DFT results

K2InAlF8 (space group P1) / r2SCAN / volume per atom 15.4 A^3/atom
PtZnGe (space group F-43m, #216) / PBE / volume per atom 18.0 A^3/atom